DFT results

MoCl₄* + SiCl₃* → MoCl₃* + SiCl₄* on Mo/Si-terminated t-MoSi₂(110) by harmonic transition-state theory on RPBE//rev-vdW-DF2 -> log10 k_fwd (s⁻¹ per site, unit coverages) at 200 °C 2.3, log10 k_fwd (s⁻¹ per site, unit coverages) at 300 °C 4.2, log10 k_fwd (s⁻¹ per site, unit coverages) at 400 °C 5.6, log10 of the reverse rate coefficient in s⁻¹ per surface site at 300 °C, for unit coverages of the reacting species 9.5
bond scission of adsorbed NH₂ that gives NH* and H* on iridium (100) by harmonic transition-state theory on rev-vdW-DF2 (remark: this method missed its lab check on barriers) -> lg(k_fwd/s⁻¹) at 200 °C 2.4, lg(k_fwd/s⁻¹) at 300 °C 4.4, lg(k_fwd/s⁻¹) at 400 °C 5.7, log10 of the reverse rate coefficient in s⁻¹ per surface site at 300 °C, for unit coverages of the reacting species 4.1
decomposition Si(CH₃)₃(N(C(CH₃)(NCH₃))(CH₃))(a) → Me-amd(a) + Si(CH₃)₃(a) on Co (0001), Me-amd: N,N'-dimethylacetamidinate by harmonic transition-state theory on RPBE//rev-vdW-DF2 (remark: the reactant is unbound in this method, so this means little) -> lg(k_fwd/s⁻¹) at 200 °C 0.1, lg(k_fwd/s⁻¹) at 300 °C 2.3, lg(k_fwd/s⁻¹) at 400 °C 3.8
the reaction Cu(P(CH3)3)(Cp)* → Cu(cyclo[CCHCHCHCH])(P(CH3)3)* + H* on Al/Cu-terminated θ-CuAl2(101) by harmonic transition-state theory on rev-vdW-DF2 (remark: this method missed its lab check on barriers; a bond is so stretched that an adsorbate may be little more than its pieces) -> lg(k_fwd/s⁻¹) at 200 °C 2.0, lg(k_fwd/s⁻¹) at 300 °C 3.9, lg(k_fwd/s⁻¹) at 400 °C 5.2
the reaction Zr(CH3NCH2)(N(CH3)2)2(Cp)* → Zr(N(CH3)2)2(Cp)* + CH3NCH2* on Al-terminated D023-ZrAl3(110) by harmonic transition-state theory on rev-vdW-DF2 (remark: this method missed its lab check on barriers) -> lg(k_fwd/s⁻¹) at 200 °C 5.6, lg(k_fwd/s⁻¹) at 300 °C 6.8, lg(k_fwd/s⁻¹) at 400 °C 7.6, log10 of the reverse rate coefficient in s⁻¹ per surface site at 300 °C, for unit coverages of the reacting species 1.9
elementary step Al(N(CH₃)₂)3F* → Al(N(CH₃)₂)3* + F* over the Al–Ru-terminated (110) surface of RuAl by harmonic transition-state theory on rev-vdW-DF2 (remark: this method missed its lab check on barriers; a much lower path may exist) -> lg(k_fwd/s⁻¹) at 200 °C 2.6, lg(k_fwd/s⁻¹) at 300 °C 4.7, lg(k_fwd/s⁻¹) at 400 °C 6.1, log10 of the reverse rate coefficient in s⁻¹ per surface site at 300 °C, for unit coverages of the reacting species 6.9
Si₂H₆(ads) → SiH₃SiH₂(ads) + H(ads) on NbSi₂(101̄2) (Si termination, Cl precoverage 9.1 nm⁻²), simulation cell of 1.53 nm² in the surface plane by harmonic transition-state theory on optB88-vdW//rev-vdW-DF2 (remark: the same calculation in rev-vdW-DF2 missed its lab check on clean surfaces' barriers; the surface itself rearranges; the layer rearranges into a lower form than its reference; an adsorbed state may be short-lived; it may split as it lands; the layer has a lower arrangement that the search missed; counts from the reactant's rearranged layer; the top may be too high, as its layer is in a higher form than the reactant's; the search may have missed a lower arrangement of the layer; may include a further rebuilding of the surface; the barrier may be far too high, as the top wasn't joined to the reactant; getting through the layer probably has a higher barrier; no saddle, as the path falls straight to the products) -> lg(k_fwd/s⁻¹) at 200 °C -1.6, lg(k_fwd/s⁻¹) at 300 °C 0.5, lg(k_fwd/s⁻¹) at 400 °C 1.9
CH₃OH* dissociation to CH₂OH* + H* on Cl/Mo(110) with 5.3 Cl atoms/nm², simulation cell of 1.12 nm² in the surface plane by harmonic transition-state theory on optB88-vdW//rev-vdW-DF2 (remark: the same calculation in rev-vdW-DF2 missed its lab check on clean surfaces' barriers; the barrier may be too high, as the path starts above the reactants' lowest state) -> lg(k_fwd/s⁻¹) at 200 °C 2.9, lg(k_fwd/s⁻¹) at 300 °C 4.6, lg(k_fwd/s⁻¹) at 400 °C 5.8
CHNH₂(a) → NH₂(a) + CH(a) at the Al-terminated Ni₂Al₃(101̄1) surface by harmonic transition-state theory on RPBE//rev-vdW-DF2 -> lg(k_fwd/s⁻¹) at 200 °C 4.5, lg(k_fwd/s⁻¹) at 300 °C 6.2, lg(k_fwd/s⁻¹) at 400 °C 7.3, log10 of the reverse rate coefficient in s⁻¹ per surface site at 300 °C, for unit coverages of the reacting species -12.3
surface reaction Al(C₂H₅)₃(ads) + NiCl₂(ads) → Al(C₂H₅)₃Cl(ads) + NiCl(ads) on Al-terminated NiAl(100) by harmonic transition-state theory on optB88-vdW//rev-vdW-DF2 (remark: the same calculation in rev-vdW-DF2 missed its lab check on barriers; close to its periodic image, so may depend on the cell's size; the barrier may be far too high, as the path may not begin at the reactant's lowest pose; only an estimate, as no saddle converged) -> log10 k_fwd (s⁻¹ per site, unit coverages) at 200 °C 8.1, log10 k_fwd (s⁻¹ per site, unit coverages) at 300 °C 8.8, log10 k_fwd (s⁻¹ per site, unit coverages) at 400 °C 9.3, log10 of the reverse rate coefficient in s⁻¹ per surface site at 300 °C, for unit coverages of the reacting species 7.4
Rh(CH₂CHCH₂)₃* dissociation to Rh(CH₂CHCH₂)₂(CH₂CHCH)* + H* on NH/Rh(211) with 7.9 NH species/nm², simulation cell of 1.78 nm² in the surface plane by harmonic transition-state theory on optB88-vdW//rev-vdW-DF2 (remark: the same calculation in rev-vdW-DF2 missed its lab check on clean surfaces' barriers; an adsorbed state may be short-lived; the layer rearranges into a higher form than its reference, and a lower one may exist; the barrier may be too low, as DFT didn't follow the whole path; may be too fast, as any rise to the separated fragments isn't counted) -> lg(k_fwd/s⁻¹) at 200 °C 1.2, lg(k_fwd/s⁻¹) at 300 °C 3.3, lg(k_fwd/s⁻¹) at 400 °C 4.8
elementary step Ru(acac)3* → Ru(CH₃C(O)CHC(CH₂)O)(acac)2* + H* on Ru(101̄5) with 5.9 NH nm⁻² preadsorbed, 1.69 nm² cell, acac: acetylacetonate by harmonic transition-state theory on RPBE//rev-vdW-DF2 (remark: the layer rearranges into a higher form than its reference, and a lower one may exist; the search may have missed a lower arrangement of the layer; may be too fast, as any rise to the separated fragments isn't counted; the reactant is unbound in this method, so this means little) -> lg(k_fwd/s⁻¹) at 200 °C 5.3, lg(k_fwd/s⁻¹) at 300 °C 6.5, lg(k_fwd/s⁻¹) at 400 °C 7.4
the reaction CHC* → C2* + H* on Al/Cu-terminated η2-CuAl(001) (axes b < c < a) by harmonic transition-state theory on optB88-vdW//rev-vdW-DF2 (remark: the same calculation in rev-vdW-DF2 missed its lab check on barriers) -> lg(k_fwd/s⁻¹) at 200 °C 3.8, lg(k_fwd/s⁻¹) at 300 °C 5.3, lg(k_fwd/s⁻¹) at 400 °C 6.3, log10 of the reverse rate coefficient in s⁻¹ per surface site at 300 °C, for unit coverages of the reacting species 7.0
fragmentation of BH₂OCH(CH₂N(CH₃)₂)(CH₃) adsorbed on Ni(111) into the surface species BH₂ and 1-(dimethylamino)propan-2-olate, dmap: 1-dimethylamino-2-propoxide by harmonic transition-state theory on r2SCAN+rVV10//rev-vdW-DF2 (remark: the same calculation in rev-vdW-DF2 missed its lab check on barriers; a lower, chelated state may have been missed) -> lg(k_fwd/s⁻¹) at 200 °C 3.3, lg(k_fwd/s⁻¹) at 300 °C 4.9, lg(k_fwd/s⁻¹) at 400 °C 6.1
the reaction Al(CH3)2Cl* → Al(CH3)Cl* + CH3* on Al/Rh-terminated RhAl(110) precovered with 15.8 Al per nm², 1.01 nm² cell by harmonic transition-state theory on RPBE//rev-vdW-DF2 (remark: the surface itself rearranges; may be too fast, as any rise to the separated fragments isn't counted) -> lg(k_fwd/s⁻¹) at 200 °C 12.5, lg(k_fwd/s⁻¹) at 300 °C 12.5, lg(k_fwd/s⁻¹) at 400 °C 12.6, log10 of the fraction of gas-phase collisions with the surface that lead to reaction at 300 °C -1.3
reaction RhF₆* → RhF₅* + F* on Si-terminated MnP-type RhSi(011) (axes b < a < c) precovered with 12.6 Si per nm², simulation cell of 1.58 nm² in the surface plane by harmonic transition-state theory on optB88-vdW//rev-vdW-DF2 (remark: the same calculation in rev-vdW-DF2 missed its lab check on clean surfaces' barriers; the surface itself rearranges; the layer rearranges into a higher form than its reference, and a lower one may exist; an adsorbed state may be short-lived; it may split as it lands; the search may have missed a lower arrangement of the layer; no saddle was found on the path; may be too fast, as any rise to the separated fragments isn't counted; further bonds break past the saddle) -> lg(k_fwd/s⁻¹) at 200 °C 13.0, lg(k_fwd/s⁻¹) at 300 °C 13.1, lg(k_fwd/s⁻¹) at 400 °C 13.1